| Formula | System | Theory | Remark | Dilute-gas permeability at 200 °C (log10 of the value in mol/(m s Pa), median of 5 cells) | Dilute-gas permeability at 400 °C (log10 of the value in mol/(m s Pa), median of 5 cells) | Dilute-gas permeability at 900 °C (log10 of the value in mol/(m s Pa), median of 5 cells) |
|---|---|---|---|---|---|---|
| a-SiO$_2$ with a low mass density | one Cl2 molecule | transition-state theory on r2SCAN+rVV10 | not checked against measurements; the glass is a bond-switching model; uncertain by an order of magnitude or more; a real film may be far more permeable | -14.7 | -14.7 | -14.6 |